Computed values

r2SCAN on r2SCAN+rVV10 geometries gives intact adsorbed AlMe2(OiPr) on beta-Si3N4 (0001) (clean surface) (adsorbate coverage of 0.67 per nm²) (remark: the surface is metastable, as it has a lower form; at best metastable, as a reacted form is lower) an adsorbate-induced vacuum level shift relative to the adsorbate-free surface of -1.28 eV.